DFT results

When gaseous SiCl3(NH2) (name: aminotrichlorosilane) is calculated with ωB97X-D3(BJ), the max. bond angle Cl-Si-N is 115 deg.